Relaxed structures from a DFT study of a Ga vacancy near the interface of pseudomorphic Al0.25Ga0.75N on GaN(0001)

They can include metastable forms and reference structures, such as a clean host or a free molecule. Learned potentials proposed many of the starting structures, and made any amorphous part.

A periodic cell (Al20Ga139N160, charge +1), relaxed in r2SCAN:
319
Lattice="12.7344 0 0 0 11.0283 0 0 0 25.7721" pbc="T T T"
N 0.029 7.339 0.635
N 0.023 1.841 0.683
N 3.205 1.832 0.656
N 6.391 1.831 0.716
N 9.575 1.831 0.653
N 1.617 4.587 0.685
N 4.802 4.586 0.708
N 7.988 4.587 0.707
N 11.178 4.583 0.68
N 3.2 7.344 0.694
N 6.392 7.345 0.668
N 9.579 7.346 0.7
N 1.613 10.102 0.7
N 4.793 10.098 0.712
N 7.984 10.101 0.709
N 11.165 10.102 0.697
Ga 1.615 0.917 1.329
Ga 4.791 0.914 1.339
Ga 7.99 0.915 1.339
Ga 11.162 0.917 1.327
Ga 0.025 3.67 1.341
Ga 3.207 3.662 1.336
Ga 9.581 3.663 1.329
Ga 1.607 6.427 1.332
Ga 4.801 6.431 1.336
Ga 7.98 6.429 1.338
Ga 11.174 6.425 1.323
Ga 0.02 9.173 1.326
Ga 3.201 9.182 1.347
Ga 6.39 9.178 1.342
Ga 9.575 9.183 1.345
Ga 6.395 3.669 1.351
N 1.605 0.915 3.283
N 4.785 0.915 3.291
N 7.976 0.915 3.291
N 11.156 0.916 3.281
N 0.016 3.671 3.288
N 3.196 3.669 3.286
N 6.382 3.672 3.298
N 9.569 3.669 3.283
N 1.603 6.427 3.283
N 4.789 6.43 3.288
N 7.972 6.429 3.29
N 11.16 6.427 3.278
N 0.013 9.18 3.28
N 3.195 9.183 3.295
N 6.38 9.184 3.293
N 9.565 9.185 3.294
Ga 0.013 1.833 3.928
Ga 3.194 1.833 3.934
Ga 6.38 1.832 3.932
Ga 9.566 1.833 3.932
Ga 1.605 4.59 3.931
Ga 4.787 4.591 3.931
Ga 7.976 4.59 3.93
Ga 11.157 4.591 3.928
Ga 0.012 7.346 3.93
Ga 3.195 7.346 3.931
Ga 6.38 7.347 3.935
Ga 9.566 7.346 3.927
Ga 1.602 10.104 3.927
Ga 4.787 10.104 3.932
Ga 7.972 10.105 3.932
Ga 11.157 10.105 3.925
N 0.004 1.836 5.882
N 3.186 1.836 5.886
N 6.37 1.835 5.886
N 9.555 1.835 5.885
N 1.596 4.592 5.884
N 4.778 4.592 5.885
N 7.963 4.591 5.885
N 11.147 4.592 5.882
N 0.004 7.349 5.883
N 3.187 7.349 5.885
N 6.37 7.348 5.888
N 9.556 7.348 5.882
N 1.595 10.107 5.882
N 4.778 10.107 5.886
N 7.962 10.106 5.886
N 11.148 10.107 5.881
Ga 1.594 0.916 6.524
Ga 4.777 0.917 6.526
Ga 7.961 0.917 6.524
Ga 11.146 0.916 6.523
Ga 0.003 3.673 6.524
Ga 3.186 3.674 6.526
Ga 6.369 3.673 6.525
Ga 9.554 3.674 6.523
Ga 1.595 6.43 6.525
Ga 4.777 6.43 6.526
Ga 7.962 6.43 6.523
Ga 11.146 6.43 6.523
Ga 0.003 9.188 6.522
Ga 3.185 9.188 6.525
Ga 6.369 9.188 6.525
Ga 9.554 9.187 6.521
N 1.586 0.919 8.481
N 4.767 0.919 8.482
N 7.95 0.919 8.48
N 11.137 0.919 8.479
N 3.176 3.676 8.482
N 6.358 3.676 8.483
N 9.543 3.676 8.48
N 12.728 3.675 8.483
N 1.587 6.432 8.481
N 4.768 6.431 8.482
N 7.952 6.432 8.479
N 11.137 6.432 8.479
N 3.177 9.189 8.484
N 6.359 9.19 8.48
N 9.545 9.189 8.479
N 12.73 9.19 8.478
Ga 3.176 1.839 9.119
Ga 6.358 1.837 9.12
Ga 9.543 1.837 9.112
Ga 12.728 1.836 9.118
Ga 1.586 4.595 9.119
Ga 4.765 4.595 9.121
Ga 7.95 4.595 9.117
Ga 11.134 4.595 9.116
Ga 9.543 7.35 9.113
Ga 3.177 7.35 9.12
Ga 6.359 7.351 9.116
Ga 12.729 7.351 9.114
Ga 1.584 10.111 9.118
Ga 4.769 10.111 9.12
Ga 7.95 10.109 9.114
Ga 11.137 10.109 9.113
N 3.166 1.844 11.078
N 6.347 1.839 11.081
N 9.533 1.838 11.068
N 12.72 1.837 11.08
N 1.577 4.598 11.08
N 4.751 4.597 11.082
N 7.939 4.596 11.077
N 11.123 4.596 11.076
N 9.534 7.35 11.071
N 3.169 7.35 11.081
N 6.348 7.353 11.072
N 12.722 7.353 11.07
N 1.576 10.116 11.078
N 4.761 10.117 11.08
N 7.94 10.111 11.072
N 11.13 10.111 11.072
Ga 1.58 0.923 11.719
Ga 4.753 0.925 11.722
Ga 7.94 0.92 11.708
Ga 11.123 0.92 11.706
Ga 3.162 3.679 11.724
Ga 6.343 3.68 11.709
Ga 9.529 3.675 11.706
Ga 12.717 3.678 11.702
Ga 1.575 6.434 11.717
Ga 4.76 6.433 11.72
Ga 7.94 6.436 11.71
Ga 11.128 6.437 11.706
Ga 3.168 9.193 11.703
Ga 6.35 9.19 11.711
Ga 9.534 9.191 11.694
Ga 12.72 9.191 11.708
N 9.527 9.192 13.644
N 1.603 0.947 13.691
N 7.959 0.939 13.671
N 11.086 0.939 13.671
N 4.71 0.95 13.692
N 9.516 3.642 13.671
N 3.144 3.652 13.699
N 6.325 3.684 13.667
N 12.706 3.68 13.661
N 1.54 6.449 13.684
N 4.783 6.447 13.688
N 7.903 6.454 13.673
N 11.151 6.453 13.67
N 3.162 9.195 13.653
N 6.341 9.158 13.675
N 12.716 9.158 13.67
Ga 6.341 1.843 14.293
Al 9.52 1.838 14.266
Ga 12.705 1.838 14.279
Al 3.154 1.857 14.304
Ga 1.552 4.603 14.307
Ga 4.733 4.597 14.316
Ga 7.924 4.6 14.286
Ga 11.105 4.599 14.269
Ga 3.162 7.359 14.295
Al 6.343 7.356 14.277
Ga 9.527 7.355 14.28
Al 12.713 7.356 14.273
Ga 1.57 10.112 14.289
Ga 4.752 10.117 14.289
Ga 7.937 10.11 14.283
Ga 11.12 10.107 14.279
N 9.514 1.836 16.159
N 3.144 1.887 16.227
N 7.876 4.58 16.247
N 11.119 4.576 16.241
N 3.166 7.399 16.246
N 6.342 7.356 16.174
N 9.527 7.384 16.24
N 12.709 7.356 16.161
N 4.721 10.112 16.25
N 7.969 10.092 16.242
N 11.087 10.088 16.235
N 6.336 1.883 16.255
N 12.695 1.872 16.255
N 1.478 4.582 16.307
N 4.727 4.574 16.311
N 1.599 10.104 16.251
Ga 7.933 0.92 16.843
Ga 11.089 0.909 16.837
Ga 9.493 3.661 16.837
Al 12.651 3.665 16.807
Ga 7.93 6.44 16.844
Ga 11.13 6.442 16.835
Al 3.163 9.203 16.846
Ga 6.345 9.192 16.842
Al 9.53 9.185 16.837
Ga 12.71 9.182 16.844
Ga 1.565 0.928 16.855
Ga 4.741 0.941 16.855
Ga 3.078 3.715 16.914
Al 6.319 3.681 16.858
Ga 1.559 6.46 16.898
Ga 4.755 6.454 16.857
N 3.184 9.245 18.737
N 9.546 9.169 18.73
N 7.962 0.932 18.802
N 11.069 0.927 18.788
N 1.572 0.999 18.811
N 4.708 0.989 18.815
N 9.515 3.622 18.788
N 6.324 3.686 18.754
N 11.196 6.392 18.787
N 4.811 6.471 18.817
N 7.922 6.452 18.802
N 1.581 6.585 18.781
N 6.356 9.166 18.802
N 12.709 9.161 18.801
N 3.012 3.766 19.087
Ga 12.65 1.958 19.334
Ga 11.22 4.48 19.316
Al 9.522 1.828 19.393
Ga 6.357 1.852 19.423
Ga 7.954 4.598 19.407
Al 0.016 7.33 19.377
Ga 9.568 7.327 19.395
Ga 3.173 7.384 19.383
Al 6.377 7.37 19.408
Ga 1.566 10.118 19.395
Ga 4.768 10.127 19.408
Ga 7.965 10.097 19.404
Ga 11.125 10.103 19.398
Al 3.142 1.798 19.473
Ga 4.822 4.662 19.487
N 1.838 4.293 19.669
N 1.79 4.409 21.031
N 3.223 1.789 21.33
N 9.569 1.828 21.281
N 0.021 1.87 21.312
N 11.235 4.559 21.298
N 0.022 7.328 21.274
N 6.4 7.351 21.296
N 6.392 1.87 21.377
N 4.899 4.588 21.41
N 7.975 4.572 21.362
N 3.229 7.387 21.353
N 9.581 7.377 21.352
N 1.639 10.081 21.353
N 4.772 10.079 21.364
N 8.015 10.082 21.361
N 11.128 10.08 21.357
Ga 11.152 0.914 21.947
Al 0.02 3.644 21.883
Ga 9.597 3.657 21.944
Ga 11.17 6.414 21.938
Ga 1.628 6.518 21.915
Ga 1.605 0.905 21.965
Ga 4.818 0.89 21.994
Ga 7.993 0.91 21.972
Ga 3.341 3.606 21.982
Al 6.442 3.664 21.995
Ga 7.985 6.432 21.97
Ga 4.829 6.452 21.995
Ga 0.013 9.179 21.958
Al 3.209 9.198 21.965
Ga 6.398 9.177 21.975
Al 9.572 9.178 21.964
N 0.068 3.682 23.773
N 1.65 0.929 23.912
N 4.774 0.926 23.937
N 8.025 0.93 23.924
N 11.142 0.936 23.903
N 3.225 3.626 23.907
N 9.597 3.628 23.901
N 6.411 3.664 23.877
N 1.59 6.42 23.854
N 4.843 6.45 23.936
N 7.954 6.445 23.922
N 11.205 6.437 23.893
N 0.027 9.134 23.909
N 6.394 9.143 23.927
N 3.206 9.181 23.854
N 9.578 9.181 23.855
Ga 0.031 1.842 24.505
Al 3.211 1.82 24.537
Ga 6.402 1.83 24.544
Al 9.584 1.831 24.529
Ga 1.631 4.578 24.515
Ga 4.826 4.588 24.539
Ga 8.002 4.587 24.532
Ga 11.193 4.583 24.5
Al 0.023 7.334 24.51
Ga 3.214 7.349 24.521
Al 6.403 7.348 24.548
Ga 9.582 7.347 24.523
Ga 1.617 10.096 24.526
Ga 4.798 10.092 24.54
Ga 7.992 10.098 24.533
Ga 11.165 10.1 24.52

A periodic cell (Al20Ga139N160, charge +4, net moment 1 μB), relaxed in HSE06:
319
Lattice="12.7344 0 0 0 11.0283 0 0 0 25.7721" pbc="T T T"
N 0.018 1.847 0.693
N 3.201 1.839 0.664
N 6.386 1.836 0.721
N 9.569 1.836 0.671
N 1.608 4.593 0.681
N 4.793 4.589 0.712
N 7.979 4.591 0.718
N 11.173 4.588 0.692
N 0.018 7.35 0.672
N 6.386 7.348 0.676
N 3.199 7.351 0.723
N 9.57 7.351 0.716
N 1.608 10.105 0.719
N 4.788 10.104 0.721
N 7.979 10.105 0.717
N 11.159 10.107 0.718
Ga 1.612 0.924 1.351
Ga 4.787 0.92 1.358
Ga 7.982 0.918 1.36
Ga 11.156 0.924 1.353
Ga 0.021 3.675 1.364
Ga 3.2 3.668 1.353
Ga 6.387 3.672 1.37
Ga 9.573 3.667 1.353
Ga 1.602 6.43 1.357
Ga 4.802 6.431 1.361
Ga 7.972 6.433 1.361
Ga 11.163 6.428 1.355
Ga 0.015 9.184 1.365
Ga 3.2 9.191 1.378
Ga 6.385 9.182 1.36
Ga 9.566 9.188 1.373
N 1.602 0.921 3.295
N 4.782 0.92 3.3
N 7.974 0.92 3.302
N 11.155 0.921 3.296
N 0.013 3.676 3.301
N 3.191 3.675 3.295
N 6.378 3.676 3.308
N 9.566 3.674 3.297
N 1.6 6.429 3.297
N 4.787 6.432 3.301
N 7.969 6.433 3.302
N 11.156 6.43 3.297
N 0.011 9.186 3.304
N 3.192 9.189 3.313
N 6.378 9.188 3.302
N 9.563 9.189 3.31
Ga 0.011 1.838 3.945
Ga 3.192 1.838 3.947
Ga 6.378 1.836 3.943
Ga 9.563 1.838 3.948
Ga 1.603 4.594 3.949
Ga 4.784 4.594 3.945
Ga 7.972 4.594 3.944
Ga 11.154 4.593 3.947
Ga 0.01 7.349 3.949
Ga 3.193 7.349 3.946
Ga 9.562 7.349 3.945
Ga 6.378 7.352 3.948
Ga 1.6 10.112 3.946
Ga 4.787 10.11 3.946
Ga 7.968 10.109 3.945
Ga 11.153 10.111 3.945
N 0.005 1.841 5.898
N 3.186 1.84 5.898
N 6.371 1.838 5.893
N 9.557 1.84 5.899
N 1.595 4.595 5.899
N 4.777 4.594 5.896
N 7.965 4.594 5.895
N 11.149 4.594 5.899
N 0.005 7.35 5.9
N 3.185 7.351 5.896
N 6.371 7.352 5.895
N 9.557 7.351 5.896
N 1.596 10.113 5.897
N 4.779 10.11 5.895
N 7.963 10.11 5.894
N 11.147 10.113 5.896
Ga 1.594 0.922 6.533
Ga 4.779 0.92 6.526
Ga 7.961 0.919 6.526
Ga 11.148 0.922 6.532
Ga 0.004 3.677 6.536
Ga 3.186 3.678 6.533
Ga 6.37 3.676 6.526
Ga 9.555 3.678 6.532
Ga 1.596 6.432 6.534
Ga 4.779 6.433 6.526
Ga 7.962 6.433 6.526
Ga 11.146 6.431 6.532
Ga 0.003 9.192 6.525
Ga 3.188 9.191 6.526
Ga 6.37 9.191 6.527
Ga 9.554 9.191 6.525
N 1.585 0.924 8.496
N 4.773 0.922 8.484
N 7.954 0.922 8.484
N 11.144 0.924 8.495
N 3.177 3.68 8.496
N 6.363 3.677 8.486
N 9.55 3.681 8.496
N 12.732 3.678 8.505
N 1.59 6.43 8.497
N 4.773 6.435 8.484
N 7.954 6.435 8.483
N 11.139 6.43 8.495
N 3.182 9.193 8.487
N 6.364 9.192 8.485
N 9.547 9.193 8.485
N 12.732 9.192 8.483
Ga 3.184 1.839 9.107
Ga 6.363 1.84 9.111
Ga 9.543 1.839 9.104
Ga 12.732 1.841 9.125
Ga 1.588 4.596 9.125
Ga 4.774 4.599 9.107
Ga 7.952 4.6 9.107
Ga 11.139 4.596 9.123
Ga 3.186 7.354 9.107
Ga 6.363 7.355 9.107
Ga 9.542 7.354 9.104
Ga 12.731 7.357 9.103
Ga 1.589 10.11 9.105
Ga 4.775 10.113 9.109
Ga 7.953 10.112 9.107
Ga 11.139 10.109 9.104
N 3.18 1.84 11.072
N 6.356 1.842 11.08
N 9.536 1.839 11.068
N 12.727 1.846 11.12
N 1.577 4.596 11.12
N 4.764 4.601 11.075
N 7.944 4.601 11.075
N 11.136 4.595 11.117
N 3.182 7.354 11.075
N 6.356 7.355 11.072
N 9.534 7.354 11.07
N 12.725 7.361 11.068
N 1.583 10.112 11.073
N 4.772 10.117 11.076
N 7.945 10.114 11.073
N 11.134 10.111 11.071
Ga 1.603 0.914 11.687
Ga 4.768 0.922 11.701
Ga 7.944 0.92 11.694
Ga 11.115 0.914 11.681
Ga 3.19 3.67 11.687
Ga 6.352 3.68 11.689
Ga 9.52 3.67 11.682
Ga 12.723 3.68 11.715
Ga 4.772 6.434 11.698
Ga 7.942 6.438 11.694
Ga 1.584 6.457 11.68
Ga 11.129 6.456 11.677
Ga 3.182 9.195 11.678
Ga 6.357 9.19 11.695
Ga 9.535 9.195 11.677
Ga 12.725 9.198 11.687
N 3.181 9.198 13.641
N 9.527 9.198 13.64
N 1.632 0.926 13.671
N 4.73 0.944 13.683
N 7.968 0.941 13.669
N 11.079 0.926 13.66
N 3.186 3.638 13.67
N 9.504 3.639 13.661
N 6.339 3.679 13.659
N 4.793 6.442 13.681
N 1.554 6.484 13.66
N 7.91 6.452 13.672
N 11.147 6.482 13.654
N 6.352 9.157 13.671
N 12.721 9.169 13.665
N 12.716 3.683 13.853
Ga 12.721 1.738 14.204
Al 9.522 1.836 14.249
Ga 1.662 4.655 14.2
Ga 11.029 4.654 14.197
Al 12.714 7.371 14.236
Al 3.179 1.843 14.271
Ga 6.353 1.842 14.272
Ga 4.763 4.595 14.291
Ga 7.915 4.602 14.27
Ga 3.192 7.374 14.258
Al 6.351 7.357 14.258
Ga 9.515 7.373 14.26
Ga 1.591 10.093 14.262
Ga 4.769 10.116 14.266
Ga 7.938 10.115 14.263
Ga 11.116 10.097 14.258
Al 12.704 3.684 16.083
N 12.706 7.364 16.144
N 9.535 1.844 16.16
N 12.723 1.849 16.227
N 3.159 1.865 16.204
N 6.351 1.879 16.245
N 1.55 4.613 16.227
N 7.889 4.578 16.248
N 11.116 4.601 16.218
N 3.177 7.395 16.229
N 6.345 7.351 16.168
N 9.527 7.393 16.235
N 1.611 10.089 16.24
N 4.734 10.103 16.239
N 7.971 10.099 16.234
N 11.095 10.099 16.234
N 4.74 4.564 16.298
Ga 1.59 0.911 16.807
Ga 4.765 0.926 16.823
Ga 7.945 0.923 16.825
Ga 11.111 0.926 16.797
Al 6.328 3.672 16.835
Ga 9.512 3.668 16.797
Ga 4.765 6.44 16.83
Ga 7.93 6.441 16.82
Ga 1.566 6.465 16.769
Ga 11.126 6.456 16.789
Al 3.183 9.195 16.813
Ga 6.355 9.186 16.822
Al 9.527 9.199 16.807
Ga 12.715 9.194 16.809
Ga 3.1 3.683 16.858
N 6.308 3.671 18.741
N 1.556 6.726 18.704
N 3.206 9.196 18.721
N 9.531 9.202 18.712
N 1.638 0.903 18.789
N 4.747 0.946 18.793
N 7.992 0.949 18.794
N 11.105 0.953 18.777
N 9.528 3.638 18.777
N 4.804 6.441 18.808
N 7.917 6.446 18.794
N 11.16 6.471 18.774
N 6.369 9.151 18.791
N 12.713 9.172 18.79
N 3.01 3.67 19.005
Ga 6.371 1.84 19.416
Al 9.537 1.838 19.408
Ga 7.882 4.598 19.402
Ga 3.239 7.382 19.404
Al 6.37 7.36 19.404
Ga 9.494 7.404 19.399
Al 12.68 7.392 19.404
Ga 1.618 10.033 19.4
Ga 4.796 10.105 19.4
Ga 7.949 10.12 19.402
Ga 11.095 10.079 19.394
Ga 0.013 1.486 19.499
Al 3.199 1.726 19.452
Ga 4.795 4.63 19.473
Ga 10.828 4.779 19.487
N 1.794 3.943 19.626
N 1.734 4.125 20.875
N 0.009 1.814 21.347
N 3.233 1.76 21.311
N 9.568 1.833 21.287
N 11.21 4.574 21.314
N 0.002 7.349 21.282
N 6.388 7.342 21.291
N 9.572 7.379 21.349
N 11.108 10.086 21.346
N 6.393 1.871 21.366
N 4.875 4.582 21.393
N 7.964 4.571 21.351
N 3.228 7.397 21.355
N 1.641 10.066 21.356
N 4.783 10.077 21.352
N 8.008 10.084 21.355
Al 12.713 3.605 21.885
Ga 1.648 0.881 22.019
Ga 4.837 0.882 22.004
Ga 7.981 0.907 21.987
Ga 11.102 0.896 22.008
Ga 3.36 3.569 21.982
Ga 9.546 3.636 21.999
Al 6.427 3.661 22
Ga 4.832 6.439 22.016
Ga 7.967 6.432 21.986
Ga 11.156 6.454 22.009
Al 3.238 9.225 21.988
Ga 6.4 9.167 21.987
Al 9.551 9.181 21.985
Ga 12.72 9.229 21.991
Ga 1.61 6.785 22.074
N 0.052 3.683 23.755
N 1.648 0.928 23.932
N 4.769 0.93 23.934
N 8.019 0.934 23.925
N 11.131 0.936 23.928
N 3.206 3.631 23.887
N 9.585 3.632 23.92
N 6.399 3.669 23.873
N 7.947 6.446 23.924
N 11.197 6.446 23.923
N 1.579 6.454 23.913
N 4.833 6.45 23.94
N 0.017 9.144 23.921
N 6.389 9.145 23.928
N 3.203 9.184 23.862
N 9.572 9.184 23.862
Ga 0.025 1.843 24.534
Ga 1.616 4.576 24.525
Ga 11.182 4.584 24.532
Al 3.212 1.824 24.559
Ga 6.397 1.836 24.562
Al 9.568 1.832 24.565
Ga 4.816 4.589 24.556
Ga 7.981 4.592 24.561
Ga 3.235 7.366 24.579
Al 6.397 7.352 24.567
Ga 9.561 7.357 24.558
Al 12.732 7.356 24.577
Ga 1.617 10.094 24.565
Ga 4.8 10.1 24.563
Ga 7.984 10.102 24.555
Ga 11.149 10.101 24.563

A periodic cell (Al20Ga139N160, charge +4, net moment 1 μB), relaxed in HSE06:
319
Lattice="12.7344 0 0 0 11.0283 0 0 0 25.7721" pbc="T T T"
N 0.008 1.867 0.694
N 3.191 1.854 0.674
N 6.374 1.854 0.716
N 9.559 1.853 0.67
N 1.599 4.609 0.682
N 4.785 4.607 0.723
N 7.966 4.608 0.718
N 11.161 4.606 0.694
N 0.011 7.367 0.664
N 3.187 7.368 0.712
N 6.375 7.366 0.676
N 9.559 7.37 0.719
N 1.599 10.127 0.721
N 4.78 10.123 0.72
N 7.968 10.123 0.715
N 11.148 10.127 0.718
Ga 1.599 0.94 1.358
Ga 4.78 0.935 1.363
Ga 7.972 0.935 1.358
Ga 11.146 0.942 1.354
Ga 0.01 3.694 1.365
Ga 3.188 3.685 1.357
Ga 6.379 3.686 1.376
Ga 9.563 3.684 1.353
Ga 1.593 6.449 1.354
Ga 11.156 6.449 1.351
Ga 4.788 6.455 1.362
Ga 7.961 6.451 1.362
Ga 0.005 9.199 1.36
Ga 3.189 9.206 1.372
Ga 6.376 9.199 1.359
Ga 9.557 9.207 1.372
N 1.596 0.931 3.299
N 4.777 0.93 3.303
N 7.968 0.93 3.301
N 11.15 0.932 3.297
N 0.008 3.686 3.302
N 3.185 3.684 3.297
N 6.373 3.685 3.311
N 9.56 3.684 3.296
N 1.594 6.439 3.295
N 4.781 6.443 3.301
N 7.963 6.442 3.303
N 11.151 6.44 3.294
N 0.005 9.195 3.301
N 3.187 9.198 3.309
N 6.372 9.197 3.301
N 9.557 9.199 3.31
Ga 0.005 1.848 3.948
Ga 3.187 1.847 3.95
Ga 6.373 1.844 3.946
Ga 9.558 1.848 3.947
Ga 1.597 4.604 3.949
Ga 4.779 4.604 3.945
Ga 7.968 4.603 3.945
Ga 11.149 4.604 3.945
Ga 0.005 7.358 3.948
Ga 3.186 7.358 3.946
Ga 6.373 7.361 3.948
Ga 9.558 7.359 3.944
Ga 1.595 10.119 3.945
Ga 4.781 10.117 3.945
Ga 7.964 10.118 3.945
Ga 11.149 10.12 3.945
N 0.004 1.843 5.9
N 3.185 1.841 5.9
N 6.37 1.839 5.894
N 9.557 1.841 5.899
N 1.594 4.596 5.9
N 4.776 4.596 5.896
N 7.965 4.596 5.896
N 11.149 4.597 5.898
N 0.004 7.352 5.899
N 3.184 7.352 5.896
N 6.37 7.354 5.895
N 9.557 7.353 5.895
N 1.594 10.114 5.896
N 4.778 10.111 5.894
N 7.962 10.111 5.894
N 11.147 10.114 5.896
Ga 1.593 0.921 6.533
Ga 4.779 0.919 6.526
Ga 7.962 0.92 6.525
Ga 11.148 0.921 6.532
Ga 0.003 3.678 6.537
Ga 3.185 3.679 6.534
Ga 6.37 3.677 6.525
Ga 9.556 3.679 6.532
Ga 1.595 6.433 6.534
Ga 4.778 6.435 6.526
Ga 7.962 6.435 6.526
Ga 11.145 6.433 6.532
Ga 0.003 9.192 6.526
Ga 3.186 9.192 6.526
Ga 6.37 9.192 6.527
Ga 9.554 9.192 6.526
N 1.589 0.915 8.497
N 4.777 0.913 8.483
N 7.96 0.914 8.482
N 11.148 0.916 8.496
N 0.001 3.672 8.505
N 3.181 3.674 8.497
N 6.368 3.672 8.485
N 9.557 3.675 8.495
N 1.593 6.424 8.497
N 4.777 6.429 8.483
N 7.959 6.43 8.483
N 11.143 6.424 8.496
N 0.001 9.184 8.484
N 3.184 9.185 8.486
N 6.368 9.186 8.484
N 9.552 9.186 8.486
Ga 0.001 1.834 9.124
Ga 3.189 1.83 9.104
Ga 6.368 1.831 9.105
Ga 9.549 1.831 9.103
Ga 1.592 4.589 9.125
Ga 4.779 4.594 9.107
Ga 7.959 4.594 9.104
Ga 11.145 4.59 9.125
Ga 0.001 7.349 9.106
Ga 3.188 7.347 9.107
Ga 6.367 7.349 9.107
Ga 9.548 7.347 9.107
Ga 1.592 10.099 9.109
Ga 4.777 10.103 9.109
Ga 7.957 10.105 9.107
Ga 11.145 10.101 9.107
N 0 1.832 11.118
N 3.189 1.823 11.069
N 6.366 1.825 11.071
N 9.546 1.826 11.067
N 1.587 4.581 11.12
N 4.776 4.59 11.074
N 7.958 4.589 11.071
N 11.148 4.584 11.12
N -0.001 7.345 11.072
N 3.185 7.338 11.075
N 6.364 7.342 11.072
N 9.546 7.34 11.075
N 1.59 10.091 11.078
N 4.776 10.096 11.076
N 7.953 10.1 11.073
N 11.145 10.094 11.075
Ga 1.609 0.895 11.679
Ga 4.78 0.902 11.691
Ga 7.954 0.906 11.691
Ga 11.124 0.898 11.681
Ga -0.001 3.664 11.715
Ga 3.201 3.654 11.68
Ga 6.367 3.663 11.676
Ga 9.533 3.657 11.681
Ga 1.591 6.441 11.687
Ga 4.776 6.426 11.697
Ga 7.951 6.425 11.693
Ga 11.14 6.443 11.688
Ga -0.001 9.178 11.699
Ga 3.188 9.174 11.688
Ga 6.366 9.176 11.696
Ga 9.543 9.181 11.679
N 6.367 3.655 13.639
N 9.538 9.179 13.643
N 1.639 0.896 13.657
N 4.75 0.911 13.666
N 7.983 0.922 13.666
N 11.091 0.902 13.659
N 3.208 3.614 13.66
N 9.526 3.621 13.659
N 4.795 6.438 13.68
N 7.92 6.435 13.671
N 1.562 6.454 13.67
N 11.164 6.465 13.671
N 6.364 9.139 13.671
N 12.732 9.135 13.684
N 3.187 9.162 13.659
N 12.732 3.658 13.852
Ga -0.001 1.712 14.198
Al 3.197 1.806 14.239
Al 9.536 1.817 14.247
Ga 1.682 4.624 14.2
Ga 11.05 4.634 14.204
Ga 6.364 1.82 14.262
Ga 4.798 4.583 14.258
Ga 7.936 4.583 14.262
Al 0.001 7.339 14.27
Ga 3.185 7.339 14.29
Al 6.36 7.341 14.257
Ga 9.525 7.355 14.263
Ga 1.602 10.07 14.268
Ga 4.776 10.087 14.27
Ga 7.948 10.098 14.263
Ga 11.127 10.073 14.262
N 3.184 1.803 16.145
Al 12.729 3.648 16.083
N 0.001 1.816 16.218
N 9.551 1.825 16.159
N 6.361 1.853 16.236
N 1.59 4.55 16.226
N 4.81 4.562 16.228
N 7.926 4.563 16.236
N 11.148 4.581 16.226
N 0.01 7.314 16.204
N 6.353 7.335 16.167
N 9.539 7.378 16.238
N 1.621 10.063 16.246
N 4.731 10.057 16.245
N 7.979 10.082 16.235
N 11.109 10.07 16.239
N 3.143 7.333 16.296
Ga 1.611 0.894 16.793
Ga 4.774 0.888 16.817
Ga 7.957 0.907 16.822
Ga 11.124 0.902 16.794
Ga 3.199 3.632 16.769
Al 6.366 3.654 16.811
Ga 9.54 3.651 16.797
Ga 4.779 6.413 16.829
Ga 7.939 6.424 16.816
Ga 11.128 6.435 16.806
Al 3.176 9.153 16.833
Ga 6.364 9.166 16.825
Al 9.534 9.183 16.811
Ga 12.732 9.169 16.817
Ga 1.559 6.355 16.858
N 3.416 3.489 18.703
N 6.376 3.658 18.718
N 3.172 9.13 18.741
N 9.533 9.206 18.715
N 1.641 0.909 18.779
N 4.753 0.896 18.791
N 8.001 0.944 18.791
N 11.11 0.942 18.775
N 9.56 3.637 18.776
N 4.8 6.438 18.808
N 7.916 6.444 18.791
N 11.146 6.485 18.787
N 6.37 9.141 18.794
N 12.733 9.15 18.793
N 1.499 6.286 19.003
Al 3.21 1.76 19.407
Ga 6.371 1.828 19.395
Al 9.542 1.839 19.406
Ga 4.83 4.606 19.403
Ga 7.912 4.597 19.395
Al 6.367 7.355 19.404
Ga 9.482 7.412 19.405
Ga 1.621 10.041 19.415
Ga 4.781 10.072 19.399
Ga 7.947 10.12 19.401
Ga 11.101 10.075 19.4
Ga 0.015 1.488 19.489
Ga 10.844 4.787 19.501
Ga 3.235 7.34 19.472
Al 12.642 7.41 19.451
N 1.13 5.093 19.625
N 1.254 4.954 20.873
N 3.188 1.839 21.285
N 0.017 1.909 21.319
N 9.551 1.863 21.285
N 7.942 4.599 21.347
N 11.133 4.618 21.347
N 6.37 7.36 21.291
N 12.69 7.436 21.309
N 11.101 10.135 21.348
N 6.371 1.893 21.354
N 4.841 4.603 21.354
N 3.219 7.437 21.392
N 9.543 7.419 21.353
N 1.627 10.121 21.363
N 4.755 10.097 21.354
N 7.989 10.108 21.355
Al 12.663 3.695 21.888
Ga 1.623 0.934 22.015
Ga 4.824 0.889 21.988
Ga 7.967 0.929 21.982
Ga 11.095 0.944 22
Al 6.425 3.685 21.984
Ga 9.517 3.666 22.008
Ga 4.809 6.469 22.016
Ga 7.951 6.46 21.989
Ga 11.127 6.508 22.019
Ga 1.584 6.636 21.982
Al 3.204 9.238 22.002
Ga 6.381 9.187 21.985
Al 9.54 9.22 21.985
Ga 12.715 9.257 22.005
Ga 3.503 3.51 22.076
N 0.033 3.717 23.756
N 1.632 0.963 23.928
N 4.748 0.958 23.921
N 8.002 0.959 23.922
N 11.121 0.97 23.921
N 3.197 3.654 23.915
N 6.377 3.695 23.86
N 9.563 3.656 23.928
N 1.562 6.473 23.887
N 4.819 6.471 23.94
N 7.933 6.471 23.927
N 11.18 6.477 23.932
N 0.004 9.18 23.932
N 3.186 9.216 23.873
N 6.374 9.169 23.926
N 9.56 9.214 23.863
Ga 0.01 1.879 24.534
Ga 1.589 4.623 24.526
Ga 11.161 4.616 24.534
Al 3.192 1.833 24.579
Ga 6.381 1.86 24.557
Al 9.554 1.856 24.564
Ga 4.818 4.628 24.579
Ga 7.965 4.617 24.562
Al 0 7.38 24.559
Ga 3.198 7.384 24.557
Al 6.382 7.376 24.567
Ga 9.548 7.386 24.561
Ga 1.601 10.123 24.567
Ga 4.783 10.12 24.562
Ga 7.97 10.126 24.553
Ga 11.139 10.13 24.562
